Simulation summary

1. Ga4Se3S [Cm]: PET-OMat-S+D3(BJ) (machine-learned potential) heat of formation -0.59 eV per atom
2. MnAl2 [Fddd]: PBEsol+SOC average DOS within approximately ±0.2 eV of the Fermi level 0.385 states/eV per atom, largest on-site spin moment 1.160 μB, maximum on-site orbital magnetic moment (absolute value) 0.042 μB